Computed values

With LDA, we obtain for a neutral O vacancy (site 1 of 4) in Ba3TaSn2O9 [P2/m] (30-atom cell) a DOS near E$_F$ (about ±0.4 eV) of 0.001 states/eV per atom.
Calculations on orthorhombic GeSiSn$_2$ [Ama2] with optB88-vdW (remark: doubtful: it includes the strain energy of another functional's geometry) yield a formation enthalpy of 0.16 eV/atom.
Calculations on Li4SnPbS4Se2 [Cm] with r2SCAN yield a mean atomic volume of 23.8 Å^3/atom.
With PBEsol, we obtain for B-site N (N$_{\mathrm{B}}$) in cubic BCo$_6$Ta$_2$ [Fm$\bar{3}$m] (1 in 4) a DOS near E$_F$ (about ±0.4 eV) of 0.582 states/eV per atom, a total spin moment m$_s$ of the cell of 0.000 μ_B and a maximum spin magnetic moment on a single atom of 0.000 μ_B.
With r2SCAN, we obtain for Zn substituting for Cu in La3Cu4Al4 [I-42m] (1 in 12) a substitution energy E$_{sub}$ of -0.16 eV.
Calculations on tetragonal N$_2$OZr$_2$(101) [I4/mmm] (7.5 Å film) with GAM yield a valence band maximum below the vacuum level of 4.89 eV.
With rVV10, we obtain for Hf2Ti2SnS10 [C2/m] a theoretical band gap of 0.35 eV.
Calculations on Ni2B [I4/mcm] with r2SCAN yield a DOS near E$_F$ (about ±0.4 eV) of 0.625 states/eV per atom.